Computed values

rev-vdW-DF2 gives a free-standing 2D crystal of TlI (under an in-plane biaxial strain of +1.5%) a total energy per atom referenced to zero strain of 2.306 meV atom⁻¹ and a mean in-plane 2D stress (positive = tensile) of 0.399 N/m.